Calculated properties

With PBEsol on r²SCAN geometries, we obtain for interstitial W in amorphous W36Si14N50 (relaxed from the largest voids, mean over sites) (remark: the same calculation in r2SCAN missed its lab check; a learned potential made the glass; other atoms move most in some hops; single hops understate the barrier to diffusion) a minimum single-hop barrier of 1.87 eV.
Calculations on interstitial Au in amorphous Hf41Si11N48 (relaxed from the largest voids, mean over sites) with RPBE on r²SCAN geometries (remark: the same calculation in r2SCAN missed its lab check; a learned potential made the glass; single hops understate the barrier to diffusion) yield a minimum single-hop barrier of 1.39 eV and a solution energy at the saddle point of the lowest-barrier hop, relative to bulk Au of 1.47 eV.
With RPBE on r²SCAN geometries, we obtain for interstitial Zn in amorphous Ru50Ta50 (relaxed from the largest voids, mean over sites) (remark: the same calculation in r2SCAN missed its lab check; a learned potential made the glass; some hops end in hardly any well; single hops understate the barrier to diffusion) a minimum single-hop barrier of 1.13 eV.
Calculations on interstitial Zn in amorphous Ta40W35Si25 (relaxed from the largest voids, mean over sites) with RPBE on r²SCAN geometries (remark: the same calculation in r2SCAN missed its lab check; a learned potential made the glass; other atoms move most in some hops; some hops don't start from their lowest state; the glass settled further at some sites; single hops understate the barrier to diffusion) yield a minimum single-hop barrier of 1.15 eV and a solution energy at the saddle point of the lowest-barrier hop, relative to bulk Zn of 2.06 eV.
With RPBE on r²SCAN geometries, we obtain for interstitial P in amorphous Ir45Ta55 (relaxed from the largest voids, mean over sites) (remark: the same calculation in r2SCAN missed its lab check; a learned potential made the glass; single hops understate the barrier to diffusion) a minimum single-hop barrier of 0.92 eV.
With RPBE on r²SCAN geometries, we obtain for interstitial La in amorphous Ni55W45 (relaxed from the largest voids, mean over sites) (remark: the same calculation in r2SCAN missed its lab check; a learned potential made the glass; single hops understate the barrier to diffusion) a minimum single-hop barrier of 2.17 eV.
With PBEsol on r²SCAN geometries, we obtain for interstitial Li in amorphous Ru80P20 (relaxed from the largest voids, mean over sites) (remark: the same calculation in r2SCAN missed its lab check; a learned potential made the glass; single hops understate the barrier to diffusion) a minimum single-hop barrier of 1.35 eV.
Calculations on interstitial In in amorphous Ru50Zr50 (relaxed from the largest voids, mean over sites) with r²SCAN (remark: this method missed its lab check; a learned potential made the glass; a lower path may be missing; some hops end in hardly any well; single hops understate the barrier to diffusion) yield a minimum single-hop barrier of 1.63 eV.